DFT results

At the revPBE level, the (11-20) surface plane of TaMoCN (space group P3m1) (thickness t = 7.3 Å) shows a work function φ of 3.70 eV. According to DFT-r2SCAN, the (010) surface plane of PdIn2 (space group I4/mmm) (thickness t = 3.7 Å) has a work function φ of 3.80 eV. At the DFT-PBEsol level, the (100) surface plane of TeSe (space group C2) (thickness t = 11.1 Å) shows a work function φ of 5.24 eV. At the PBE+D3 level, the (100) surface plane of LaCuSb2 (space group P4/nmm) (thickness t = 8.7 Å) shows a work function φ of 3.73 eV. At the DFT (LDA) level, a 2D sheet of RhAsI (space group P3m1) (3 monolayers) (remark: doubtful) shows a work function φ of 4.79 eV. At the DFT-PBEsol level, a 2D sheet of LaYGeI2 (space group R3m) (2 monolayers) (remark: doubtful) shows a work function φ of 4.87 eV. According to DFT-PBEsol, the (110) surface of WP (space group I41md) (4.5 Å film) has a work function φ of 4.93 eV. At the DFT-r2SCAN level, the (0001) surface plane of Cu3Sn (space group P6_3/mmc) (thickness t = 8.4 Å) (remark: doubtful: the k-mesh, or the interpolation on it, may be too coarse) shows a work function φ of 4.58 eV. At the PBE+D3(BJ) level, a 2D sheet of VOCl (space group Pmmn) (2 monolayers) shows a work function φ of 5.18 eV. At the r2SCAN+rVV10 level, the (100) surface plane of BaFe2S4 (space group I4/m) (thickness t = 7.3 Å) (remark: doubtful) shows a work function φ of 4.62 eV. At the DFT-r2SCAN level, the (110) surface of Ti2HfCN2 (space group I4/mmm) (4.4 Å film) shows a work function φ of 2.59 eV. According to DFT (LDA), the (001) surface plane of B1 InN (thickness t = 11.8 Å) (remark: doubtful) has a work function φ of 4.68 eV. At the DFT-r2SCAN level, the (11-20) surface of FeCoSi4 (space group R-3m) (3.8 Å film) (remark: doubtful) shows a work function φ of 4.81 eV. According to DFT-PBEsol, the (100) surface plane of Li2Sn5 (space group P4/mbm) (thickness t = 15.2 Å) has a work function φ of 3.79 eV. According to DFT (LDA), a 2D sheet of CuSnO2 (space group P4mm) (3 monolayers) (remark: doubtful) has a work function φ of 4.90 eV. According to DFT-PBEsol, the (110) surface plane of Fe4Ni (space group I4/m) (thickness t = 4.4 Å) has a work function φ of 4.14 eV. According to WC, a (001) film of Co3Pd2 (about 8 Å thick ({210} on the underlying cubic axes)) has a work function φ of 4.49 eV. Experimentally, Co (fcc, Fm-3m) has a work function of 5 eV. According to DFT-PBEsol, the (111) surface plane of beta-Co (thickness t = 8.0 Å) has a work function φ of 5.14 eV. According to DFT-PBE, Cl at the S position in a sheet of TiSnSSe3 (1 in every 6 substituted) has a work function φ of 5.77 eV. According to DFT-PBE, the (101) surface of ZnZr2 (space group I4/mmm) (12.6 Å film) has a work function φ of 3.39 eV. According to DFT-PBEsol, a (001) film of VNi2 (about 8 Å thick, with Pt for the outermost Ni) has a work function φ of 5.24 eV. At the PBE+D3(BJ) level, a sheet of PdTa2S5Se (space group Cm) (2 layers) (remark: doubtful) shows a work function φ of 5.43 eV. According to DFT (LDA), the (100) surface plane of In2Al5 (space group C2/m) (thickness t = 13.4 Å) has a work function φ of 4.28 eV. At the DFT-PBE level, the (010) surface of ZrTiSi2 (space group Pmc21) (15.4 Å film) shows a work function φ of 3.73 eV. At the DFT-PBE level, the (110) surface of WGeSi (space group I4mm) (4.6 Å film) shows a work function φ of 4.49 eV. According to DFT-PBEsol, the (11-20) surface plane of NbVN2 (space group P-6m2) (thickness t = 5.7 Å) has a work function φ of 3.92 eV. According to DFT-PBE, the (100) surface plane of CaBeTiPb2 (space group P4/nmm) (thickness t = 9.0 Å) has a work function φ of 3.45 eV. At the DFT-PBE level, a (001) film of Fe (about 10 Å thick, with Mn for the outermost Fe) shows a work function φ of 3.83 eV. According to DFT-r2SCAN, the (010) surface plane of Ti3MoN2 (space group Imm2) (thickness t = 6.2 Å) has a work function φ of 3.50 eV. According to r2SCAN+rVV10, a 2D sheet of TaMoSeS3 (remark: doubtful) has a work function φ of 6.06 eV. According to RPBE, the (10-10) surface plane of hexagonal ReB2 (thickness t = 10.1 Å) has a work function φ of 4.61 eV. At the DFT-PBEsol level, the (10-10) surface plane of Pb3STe2 (space group P-3m1) (thickness t = 3.9 Å) shows a work function φ of 4.18 eV.